Calculated properties

With r²SCAN, we obtain for huntite-type LuAl3(BO3)4 an average Lu Bader charge of 2.29 e, an average Al Bader charge of 2.61 e, an average B Bader charge of 2.43 e and an average O Bader charge of -1.65 e. Calculations on hexagonal SnNbS2 [P63/mmc] with r²SCAN yield an average Sn Bader charge of 0.43 e, an average Nb Bader charge of 1.57 e and an average S Bader charge of -1.00 e. With r2SCAN shifted to the HSE06 gap, we obtain for monoclinic Li5NbO5 [C2/c] a refractive index extrapolated to infinite wavelength of 1.81, a high-frequency relative permittivity of 3.26, a n at 589 nm of 1.84, a zero-frequency electronic birefringence Δn(0) of 0.042, a birefringence value (Δn) at λ = 589 nm of 0.048 and an Abbe number V_d of 37. With r2SCAN+U, we obtain for monoclinic HfVF6 [C2/m] a hafnium 5d occupation number per atom of 1.4, a DOS-weighted average of E − E_VBM over occupied Hf 5d states of -7.46 eV, a vanadium 3d occupation number per atom of 3.4, a DOS-weighted average of E − E_VBM over occupied V 3d states of -0.67 eV, a fluorine 2p occupation number per atom of 5.6 and a DOS-weighted average of E − E_VBM over occupied F 2p states of -6.53 eV.